DFT results

We ran transition-state theory on r2SCAN+rVV10 on H2O adsorbed on a full inhibitor layer of butanoic acid (bound by nPrCOOH + OH* → C4H7O2* + H2O; 5.0 per nm²) on amorphous HfO2 with 6.7×10¹⁴ OH/cm² (supercell area of 1.19 nm²) (remark: this method missed its lab check on layers' densities and losses; one patch of a glass that a learned potential made) and found that its Arrhenius activation energy of molecular desorption (250 °C) is 0.78 eV, its log10 of the prefactor of molecular desorption in s⁻¹ (250 °C) is 16.6, its log10 of the rate constant of molecular desorption in s⁻¹ (150 °C) is 7.3, its log10 of the rate constant of molecular desorption in s⁻¹ (250 °C) is 9.1, its log10 of the rate constant of molecular desorption in s⁻¹ (350 °C) is 10.3 and its log10 of the rate constant of molecular desorption in s⁻¹ (450 °C) is 11.1.

We ran rev-vdW-DF2//r2SCAN+rVV10 on the reaction C5H10F3OSi* + H* → C5H11F3OSi at a full inhibitor layer of (dimethylamino)dimethyl(3,3,3-trifluoropropyl)silane (bound by SiMe2(C2H4CF3)(NMe2) + H* → SiC5H10F3* + C2H7N; 2.1 per nm²) on amorphous SiO2 with 4.1×10¹⁴ OH/cm² (supercell area of 1.45 nm²) (remark: r2SCAN+rVV10 missed its lab check on layers' densities and losses; one patch of a glass that a learned potential made; the reference surface relaxed to a lower form; the slab has a lower form) and found that its reaction energy (to the adsorbed products) is 1.88 eV, its reaction energy (to the separated products) is 2.67 eV and its desorption energy of the gaseous product is 0.79 eV.